Computed values

ωB97X-D3(BJ) predicts that gaseous B(OiPr) (name: isopropoxoboron) has a B–O distance of 1.282 Å.
B3LYP-D4/C-PCM gives the third transition state in the aqueous cleavage of the B-O bond of B(OH)2-OSi(OH)3 (a cluster model of borosilicate glass) by HF2⁻ with NH4⁺ (3 further explicit waters, etchant at 1 mol/L, its parts already together, associative path; at this point: B-O breaks) a d(B–O) for the bond to the leaving group of 1.972 Å and an abs(ν_imag) of 191 cm^-1.